Computed values

r²SCAN+rVV10 run on Li₂MgGeTe₄ (No. 82), (101) surface plane (remark: may be polar) finished: surface energy γ = 0.46 J m-2
r2SCAN run on Mg₅Pd₆Ag₄Si₁₆ (No. 216), (210) surface plane finished: surface energy γ = 0.83 J m-2
r²SCAN+rVV10 run on SrPb₂O₃ (No. 62), (010) surface plane finished: surface energy γ = 0.17 J m-2
r2SCAN run on ScTiO (P4/nmm), (110) surface finished: surface energy γ = 1.38 J m-2
r2SCAN run on TaNb (Cmmm), (001) surface finished: surface energy γ = 2.40 J m-2
r2SCAN run on ordered Mg₀.₂Cd₀.₈O (No. 156), (11-20) surface plane finished: surface energy γ = 0.91 J m-2
r²SCAN+U run on kutnahorite (CaMn(CO₃)₂), (10-14) surface plane finished: surface energy γ = 0.51 J m-2
r2SCAN run on AgCdAlTe₃ (No. 122), (001) surface plane finished: surface energy γ = 0.34 J m-2